Simulation summary

We ran RPBE//rev-vdW-DF2 on Ta(HBr)(NH2)Br4* → Ta(NH2)Br4* + HBr* on the N-terminated ε-TaN(10-11) surface (remark: only an estimate, as no saddle converged; a reactant or product has no intact minimum; further bonds break past the saddle; the top lies below the separated reactants or products) and found that its E_a from the adsorbed reactant is -0.04 eV.
When the reaction SiH2Cl2* → SiH2Cl* + Cl* on Si-terminated CoSi2(111) precovered with 6.3 CH2CHCH2 per nm² (1.12 nm² cell) is calculated with rev-vdW-DF2 (remark: this method missed its lab check on clean surfaces' barriers; the surface itself rearranges; the layer rearranges into a higher form than its reference, and a lower one may exist; the search may have missed a lower arrangement of the layer; only an estimate, as no saddle converged), the E_a from the adsorbed reactant is 6.88 eV and the E_a,rev (from separately adsorbed products) is 6.14 eV.
We ran r2SCAN+rVV10//rev-vdW-DF2 on the reaction I2* → 2 I* on Si-terminated tetragonal MoSi2(112) (remark: the same calculation in rev-vdW-DF2 missed its lab check; the saddle is mainly another motion than the bond's breaking) and found that its E_a from the adsorbed reactant is 0.07 eV and its E_TS relative to the gas-phase reactant is -1.31 eV.
When CH2* ⟶ CH* + H* at the Al-terminated (110) facet of γ-phase TiAl is calculated with rev-vdW-DF2 (remark: this method missed its lab check), the E_a from the adsorbed reactant is 0.46 eV.
We ran rev-vdW-DF2 on the reaction Ni(CH3CH(CH3)NC(CH3)NC(CH3)CH3)* → Ni* + CH3CH(CH3)NC(CH3)NC(CH3)CH3* on Ni-terminated δ-Ni2Si(100) (axes b < a < c) (remark: this method missed its lab check) and found that its E_a from the adsorbed reactant is 0.27 eV.
We ran RPBE//rev-vdW-DF2 on the splitting of adsorbed H2 into 2 adsorbed hydrogen atoms on the ruthenium (0001) surface bearing 1.9 acetylacetonate groups per square nanometer (1.59 nm² cell, acac: acetylacetonate) (remark: an adsorbed state may be short-lived) and found that its E_a from the adsorbed reactant is 0.11 eV.
When the reaction Al(Me-amd)Cl2* → Al(Me-amd)Cl* + Cl* on Al/Ir-terminated IrAl(110) (Me-amd: N,N'-dimethylacetamidinate) is calculated with optB88-vdW//rev-vdW-DF2 (remark: the same calculation in rev-vdW-DF2 missed its lab check), the E_a from the adsorbed reactant is 0.39 eV and the E_TS relative to the gas-phase reactant is -1.76 eV.
When the CH3NH_ads → CH2NH_ads + H_ads step on the Ru/Si-terminated surface of CsCl-type RuSi(110) is calculated with r2SCAN+rVV10//rev-vdW-DF2 (remark: the same calculation in rev-vdW-DF2 missed its lab check), the E_a from the adsorbed reactant is 0.87 eV.
We ran rev-vdW-DF2 on the reaction MoO2(NH)* → MoO(NH)* + O* on Mo/N-terminated β-Mo2N(001) (remark: this method missed its lab check; the saddle has no imaginary mode on a rigid slab) and found that its E_a from the adsorbed reactant is 0.93 eV.
When the reaction CH2NH2* → CH2* + NH2* on Si-terminated C49-TiSi2(021) (axes a < c < b) is calculated with RPBE//rev-vdW-DF2, the E_a from the adsorbed reactant is 1.60 eV.
We ran optB88-vdW//rev-vdW-DF2 on cleavage of chlorine from surface-bound AlH2Cl, with AlH2 and Cl both staying adsorbed, on RuAl(100) terminated by aluminum (remark: the same calculation in rev-vdW-DF2 missed its lab check) and found that its E_a from the adsorbed reactant is 0.49 eV and its E_TS relative to the gas-phase reactant is -1.92 eV.
When CH3* + SiBr* formation from SiBrCH3* on the (210) plane of TiSi with a terminating Si layer (unit cell edges b < c < a) is calculated with RPBE//rev-vdW-DF2, the E_a from the adsorbed reactant is 1.44 eV.